Computed values

La4Ag2InAl in R-3m by r2SCAN → La 5d PDOS per atom integrated over occupied states 2.1, band center ε_5d − E_F of occupied La states -1.71 eV, La 4f PDOS per atom integrated over occupied states 0.1, band center ε_4f − E_F of occupied La states -1.12 eV, Ag 4d PDOS per atom integrated over occupied states 9.8, band center ε_4d − E_F of occupied Ag states -4.83 eV
HfNiRu2B in P4/mmm, #123 by r2SCAN → Hf 5d PDOS per atom integrated over occupied states 2.7, band center ε_5d − E_F of occupied Hf states -2.98 eV, Ni 3d PDOS per atom integrated over occupied states 8.8, band center ε_3d − E_F of occupied Ni states -2.50 eV, Ru 4d PDOS per atom integrated over occupied states 7.4, band center ε_4d − E_F of occupied Ru states -2.86 eV